First-principles data

With r2SCAN+rVV10, we obtain for CoFeS<sub>4</sub> (P2<sub>1</sub>/c, #14) a ρ<sub>calc</sub> of 4.99 g/cm3, a formation energy ΔE<sub>cp</sub> relative to the most competing phases of 18 meV per atom, a cohesive energy of the solid of 4.22 eV per atom and a N(E<sub>F</sub>) of 0.25 per eV per atom.